We ran DFT (r2SCAN) on the (001) face of SrLa2Cu2O7 [I4mm] (remark: may be polar) and found that its γ_surf is 1.03 J/m². When the (010) face of MAB phase Mo2AlB2 [Cmmm] is calculated with DFT (LDA), the γ_surf is 2.57 J/m². We ran r²SCAN+rVV10 on the (001) face of Ta4S [P4/nmm] and found that its γ_surf is 0.34 J/m². When MgZr3C2N2 [P4/mmm] is calculated with DFT (r2SCAN), the net spin moment is 0.00 μB per atom. We ran DFT (r2SCAN) on CoSiTe [P21/c] and found that its ε_elec from r2SCAN is 22.45. When BiZr8Te15 [C2/m] is calculated with DFT (r2SCAN), the calculated electronic band gap is 0.00 eV. We ran DFT (r2SCAN) on ThMg34B70 [P6/m] and found that its ΔHf is -0.18 eV/atom. We ran DFT (r2SCAN) on La2Si3O9 [P63/m] and found that its bulk modulus K is 60 GPa. When NaNb6Ge6Sb6 [Amm2] is calculated with r²SCAN+rVV10, the mass per unit volume is 7.63 g cm⁻³, the formation energy with respect to competing phases is 44 meV atom⁻¹, the cohesion energy is 4.74 eV/atom and the N(EF) is 0.35 per eV per atom. When Sr6Rh [Pnma] is calculated with r²SCAN+D3, the shear modulus of elasticity is 9 GPa and the Young's modulus of elasticity is 22 GPa. When Li3GaGeSe5 [Cc] is calculated with r²SCAN+rVV10, the net spin moment is 0.00 μB per atom. When ScWB2 [Cmcm] is calculated with DFT (r2SCAN), the net spin moment is 0.00 μB per atom. We ran the study of adsorption in HSE06 (starting from r²SCAN's structures) on the (100) face of NiPd2Si3 [P21/c] and found that its E_ads of CO (HSE06) is -0.43 eV. We ran DFT (r2SCAN) on the (110) surface of Gd5Rh11 [F-43m] and found that its work function is 3.29 eV. We ran DFT (r2SCAN) on La2CdAs4 [P21] and found that its net spin moment is 0.00 μB per atom. We ran DFT (r2SCAN) on the (221) surface of ZrGa2Al [P4/mmm] and found that its work function is 4.15 eV. When La4Nd2O9 [C2/m] is calculated with DFT (r2SCAN), the bulk modulus K is 119 GPa. We ran hybrid DFT (HSE06) on B6PoO12 [R-3] and found that its calculated electronic band gap is 3.57 eV. When the (111) face of PrNiSn3 [Cmmm] (spin-restricted) is calculated with DFT (r2SCAN), the work function is 3.86 eV. We ran DFT (r2SCAN) on TlBa6Lu2Ta3O18 [C2/m] and found that its ΔHf is -3.22 eV/atom. We ran DFT (r2SCAN) on Sr2ZrSnSi2O10 [P-1] and found that its shear modulus of elasticity is 57 GPa and its Young's modulus of elasticity is 147 GPa. When the (0001) face of Mo2Ga2C [P63/mmc] (slab: large) is calculated with DFT (r2SCAN), the C adsorption energy (r2SCAN) is 1.94 eV, the O adsorption energy (r2SCAN) is -0.93 eV and the r2SCAN adsorption energy of C relative to that of O is 2.86 eV. When Nb2Mo7C6O2N2 [P63/mmc] is calculated with DFT (r2SCAN), the net spin moment is 0.00 μB per atom. We ran HSE06 with spin-orbit coupling where it matters, at 300 K on AgGaSi3H2Br3 [P-1] (carriers: holes) and found that its HSE06 density-of-states hole mass mdh is 1.29 mₑ. When the (010) face of RuAsP [P21/c] is calculated with DFT (r2SCAN), the γ_surf is 1.55 J/m². When the (100) surface of Pb11In6SnTe12I6 [Cm] is calculated with r²SCAN+rVV10, the γ_surf is 0.23 J/m². When KIr2PtGa4 [P4/mmm] is calculated with DFT (r2SCAN), the ΔHf is -0.34 eV/atom. When NaCuS [P63/mmc] is calculated with DFT (r2SCAN), the net spin moment is 0.00 μB per atom. When Rh5Si4 [P21/m] is calculated with DFT (r2SCAN), the average volume per atom is 13.7 A^3/atom. We ran hybrid DFT (HSE06) on BaMn2Bi2 [P-3m1] and found that its calculated direct gap Eg^dir is 1.05 eV. When Li4ScHf2N5 [P21/c] is calculated with hybrid DFT (HSE06), the calculated electronic band gap is 2.47 eV. When Sr5Bi3 [P63/mcm] is calculated with r²SCAN+rVV10, the shear modulus of elasticity is 22 GPa and the Young's modulus of elasticity is 53 GPa.